We ran HSE on Bi on Si's site next to S on Si's site in diamond cubic Si (Fd-3m) (charge 0, spin 1/2, about Cs symmetry, nucleus: Si with 4 Si at 2.36 to 2.37 Å, 5.85 Å from the atom with the most spin, mean of 2 alike) (remark: probably depends on the cell's size; the isotropic part lacks core polarization) and found that its eigenvalue of A(²⁹Si) closest to zero is -21.4 MHz, its median-magnitude eigenvalue of A(²⁹Si) is -21.8 MHz and its ²⁹Si principal hyperfine coupling constant of largest magnitude is -23.3 MHz.
When Cd_Si in alpha-quartz O₂Si (P3₂21, no. 154) (charge -1, spin 1/2, about C1 symmetry, nucleus: Si with 4 O at 1.60 to 1.66 Å, 1.66 Å from the atom with the most spin) is calculated with HSE (remark: the isotropic part lacks core polarization), the eigenvalue of A(²⁹Si) closest to zero is 36.9 MHz, the median-magnitude eigenvalue of A(²⁹Si) is 39.9 MHz and the ²⁹Si principal hyperfine coupling constant of largest magnitude is 40.2 MHz.
When Ga_Si in 3C-CSi (3C polytype, charge 0, spin 1/2, about C3v symmetry, nucleus: Si with 4 C at 1.86 to 1.90 Å, 1.86 Å from the atom with the most spin, mean of 3 alike) is calculated with HSE (remark: the isotropic part lacks core polarization), the eigenvalue of A(²⁹Si) closest to zero is 20.3 MHz, the median-magnitude eigenvalue of A(²⁹Si) is 22.2 MHz and the ²⁹Si principal hyperfine coupling constant of largest magnitude is 23.3 MHz.
We ran HSE on Re_Si in beta-N₄Si₃ (charge +2, spin 1/2, about Cs symmetry, nucleus: Si with 4 N at 1.71 to 1.77 Å, 3.05 Å from the atom with the most spin) (remark: the isotropic part lacks core polarization) and found that its eigenvalue of A(²⁹Si) closest to zero is -32.2 MHz, its median-magnitude eigenvalue of A(²⁹Si) is -32.6 MHz and its ²⁹Si principal hyperfine coupling constant of largest magnitude is -40.8 MHz.